formula	space group	system	method	closest molybdenum–nitrogen distance, charge state 0 [Å]	off-center displacement of Mo (charge state 0) [Å]	closest molybdenum–nitrogen distance, charge state -1 [Å]	off-center displacement of Mo (charge state -1) [Å]	closest molybdenum–nitrogen distance, charge state -2 [Å]	off-center displacement of Mo (charge state -2) [Å]
ScAl7N8	Cm	Mo substitutional on Al (Mo_Al), ordered alloy, Wyckoff position 2a, coordinated by 4 N at an average distance of 1.91 Å	r²SCAN	2.05	0.28	2.13	0.23	2.08	0.32